Simulation summary

Q: What does r2SCAN+rVV10 shifted to the HSE06 gap give for CaI$_{6}$Sr$_{2}$ (C2/m)?
A: The photon energy hν at the 1 per micron onset of direct absorption is 5.24 eV, the theoretical absorption edge offset above E$_{g}$ is 0.69 eV, the photon energy hν at the 10 per micron onset of direct absorption is 5.44 eV, the direct absorption coefficient at 589 nm is 0.00 per μm and the ideal solar cell efficiency for a 0.5 μm thick absorber with direct absorption only is 0.0 %.